Ba2SrTeO6 (R-3) by the study of doping limits (r2SCAN, against HSE06's band edges) -> upper limit of the Fermi level under n-type doping, measured down from the CBM 1.51 eV, p-type pinning level E_pin − E_VBM 1.04 eV
YAgAl2 (#63) by DFT-r2SCAN -> magnetization M 0.00 μB per atom
HgZn2Te3 (Cc), interstitial Br by the study of a defect in DD-RSH-CAM (with r2SCAN+rVV10's lattice and size correction) -> donor ionisation energy EC − ED calculated with DD-RSH-CAM 0.76 eV, acceptor charge transition level (CTL) of the defect above EV in DD-RSH-CAM 1.17 eV, min(ET − EV, EC − ET) for the deepest defect level in DD-RSH-CAM 0.76 eV
Lu4AlN3 (P63/mmc) by r2SCAN+rVV10 -> magnetization M 0.00 μB per atom